Calculated properties

Formula & Symmetry & System & Theory & Remark & Result \\
\hline
vacancy on the Si site near the SiO2-on-4H-SiC(1-100) interface & - & site coordinated to 4 C in the 4H-SiC layer, at a distance of 1.9 Å from interface 1 & HSE06 & one site in one model; a metastable level; this method missed its lab check & vertical level above valence band of 4H-SiC (charge -1 to -2) 2.88 eV; relaxation energy after the vertical transition (charge -1 to -2) 0.43 eV; vertical level above valence band of 4H-SiC (charge -2 to -1) 1.98 eV; relaxation energy after the vertical transition (charge -2 to -1) 0.47 eV; mass-weighted displacement ΔQ between the charge states (-1/-2) 1.2 amu^½ Å \\
diamond cubic Si & - & gold–manganese complex (Au_{Si}–Mn_{i}), q = -1, S = 5/2, approximately C_3v symmetry & r²SCAN on HSE06 geometries & sensitive to the k-mesh & net spin on all the Au atoms 0.06 electrons; net spin on all the Mn atoms 3.84 electrons; net spin on all the Si atoms 1.10 electrons \\
(110)-oriented tungsten with a clean surface & - & etch step CF4(g) → CF2 (on 1 W) + 2 F (each on 1 W) (CF4 breaking its C-F bond), cell area 1.13 nm² & transition-state theory on r²SCAN+rVV10 & not checked against measurements & log10 of the rate of crossing the barrier in s⁻¹ (from the gas at 1 Torr, per free site, 25 °C) -13.5; log10 of the rate of crossing the barrier in s⁻¹ (from the gas at 1 Torr, per free site, 250 °C) -6.1; log10 of the rate of crossing the barrier in s⁻¹ (from the gas at 1 Torr, per free site, 600 °C) -1.8; log10 of the rate constant of crossing the barrier in s⁻¹ (from the adsorbed state, 25 °C) -6.9; log10 of the rate constant of crossing the barrier in s⁻¹ (from the adsorbed state, 250 °C) 1.7 \\
orthorhombic Hf1 O2 & Pca2_1 & titanium–hydrogen complex (Ti_{Hf}–H_{i}), charge -2, spin 1/2, about C1 symmetry, nucleus: O with 1 Ti at 2.12 Å and 3 Hf at 2.13 to 2.23 Å, 2.12 Å from the atom with the most spin & DD-PBE0 on HSE06 geometries & the electron may be partly the host's own & isotropic ¹⁷O hyperfine coupling a 2.83 MHz; axial ¹⁷O hyperfine coupling b (A∥ = a + 2b) -1.82 MHz; quadrupole coupling eQVzz/h of ¹⁷O -0.96 MHz; net spin on the atom (in its Voronoi cell) 0.014 electrons \\
the transition state in the aqueous cleavage of the Si-H bond of SiH2(GeH3)-H (a cluster model of SiGe) by water (helped by H3PO4) & - & 3 further explicit waters, etchant at 1 mol/L, direct path with no adduct; at this point: Si-O forms, Si-H breaks and 4 H transfers & B3LYP-D4/C-PCM & - & Si-H distance (bond to the leaving group) 1.737 Å; magnitude of the imaginary frequency 738 cm-1; Si-O distance (forming bond) 1.951 Å; angle between the forming bond and the bond to the leaving group 174 degrees \\
aqueous Ti-O scission with HF2⁻ as the etching species (Ti(OH)2F-OTi(OH)3 cluster for TiO2) & - & extra explicit waters: 3, etchant: 1 M, path: new group binds to the metal first & LC-ωPBE-D3(BJ)/SMD//B3LYP-D4 & this method missed its lab check; the metal has fewer neighbors than in many solids, so may react far more easily than its film; the metal may hold too few waters; ωB97M-V's barriers on metals are below measured ones; forms with a further bridge, which can be much lower, were left out & log10 of the Eyring rate per bond in s⁻¹ (25 °C, 1 mol/L of etchant) 4.0 \\
H interstitial in amorphous In-Ga-Zn-O (In:Ga:Zn = 2:2:1) & - & 3-site average, hydroxyl O surrounded by 1 In and 1 Zn & HSE06 & a learned potential made the glass; not checked against measurements & lowest single-hop barrier (charge +1, the proton moves to another O) 0.56 eV \\
zircon-type ZrSiO4 & - & titanium interstitial (Ti_{i}) & HSE06 & a lower state may be missing; less sure for a partly filled d or f shell; the carriers may be the host's own; a charge may not be stable; the host's gap may be too narrow; this method missed its lab check & transition level above valence band (0/-1) 5.87 eV; transition level below conduction band (0/-1) 0.59 eV \\
homogeneous gas-phase protolytic reaction between Ga(CH3)2(OH) and H2O producing Ga(CH3)(OH)2 and CH4 & - & - & PW6B95-D3(BJ)//ωB97X-D3(BJ) & - & reaction enthalpy at 298 K -78.2 kJ/mol \\
a Ge vacancy near the interface of Al2O3 on Ge(001) & - & 7.6 Å into the Ge from interface 1, the upper (001) face of Ge against Al2O3, at a site bonded to 4 Ge & HSE06 & one site in one model & net spin moment (charge state -1) 1 μB; shortest distance across the vacancy, Ge-Ge (charge state -1) 3.16 Å; largest Hirshfeld spin of one atom, on Ge (charge state -1) 0.17 μB \\
Sn_Al at the Σ5 (310)[001] STGB of CsCl-type IrAl & - & solute concentration at the boundary of 1 atom/0.85 nm² & PBEsol & not checked against measurements & segregation energy from a substitutional site in bulk IrAl (negative if bound) (most stable site) -1.88 eV \\
N3≡Ga• dangling bond near the SiO2/Al0.25Ga0.75N polar-face interfaces & - & 0.6 Å into the Al0.25Ga0.75N from interface 1, the metal face, (0001), of Al0.25Ga0.75N against SiO2, total charge 0, reaction: among the atoms of Ga-H + HF, a step that breaks Ga-H and F-H and forms Al-F and H-H & HISS + transition-state theory with a kT/h prefactor & one path at one site in one model; a more direct path may be much lower; an end point may not be fully relaxed; not checked against measurements & log10 of the zero-point-corrected reverse rate per second (at 125 °C) 6.3; log10 of the zero-point-corrected reverse rate per second (at 400 °C) 9.3 \\